## orthorhombic Ag₂TaNbO₆ (Amm2, No. 38)
revPBE results
remark: doubtful
hole mass (harmonic mean over directions): 2.050 m_e

## monoclinic MoSeS (C2/m, No. 12), +2% biaxial strain in the (100) plane, other dimensions held
r2SCAN+D3(BJ) results
hole mass (harmonic mean over directions): 0.761 m_e
energy relative to the unstrained cell: 11.49 meV/atom
mean in-plane stress, positive in tension: 4.805 GPa

## monoclinic YScGa₄N₆ (Cm, No. 8), -2.4% biaxial strain in the (001) plane
rev-vdW-DF2 results
remark: doubtful
hole mass (harmonic mean over directions): 1.380 m_e

## trigonal MgZnPI (P3m1, No. 156), at 4 GPa
PBE+D3 results
hole mass (harmonic mean over directions): 0.557 m_e

## SnPtS₂Se₂, isolated sheet
DFT-PBEsol results
hole mass (harmonic mean over directions): 0.497 m_e

## rhombohedral Zn₂ZrTiO₆ (R3, No. 146)
DFT-PBE results
hole mass (harmonic mean over directions): 1.661 m_e

## monoclinic ordered Si₀.₅Ge₂.₅N₄ (Pm, No. 6)
SCAN results
remark: doubtful
hole mass (harmonic mean over directions): 6.603 m_e

## trigonal Al₃PAs₂ (P3m1, No. 156)
DFT (LDA) results
hole mass (harmonic mean over directions): 0.261 m_e

## orthorhombic ordered Sn₀.₂₅Si₀.₇₅C (Amm2, No. 38), -0.8% uniaxial strain along [100]
DFT-PBEsol results
hole mass (harmonic mean over directions): 0.462 m_e
energy relative to the unstrained cell: 0.901 meV/atom
uniaxial stress, positive in tension: -3.038 GPa

## monoclinic AgMnAsS₃ (Cc, No. 9)
DFT-PBE results
remark: not the ground state; doubtful
hole mass (harmonic mean over directions): 0.751 m_e

## monoclinic ordered MoS₀.₇₅Te₁.₂₅ (Cm, No. 8), -3.6% uniaxial strain along [010]
r2SCAN+rVV10 results
hole mass (harmonic mean over directions): 1.103 m_e
energy relative to the unstrained cell: 15.00 meV/atom
uniaxial stress, positive in tension: -6.087 GPa

## cubic Si₃As₄ (P-43m, No. 215), on the lattice of Ge3As4
DFT (LDA) results
hole mass (harmonic mean over directions): 0.354 m_e
shear modulus (Hill average): 34.79 GPa
Young's modulus (Hill average): 83.94 GPa
elastic constant C11: 83.56 GPa
elastic constant C12: 29.74 GPa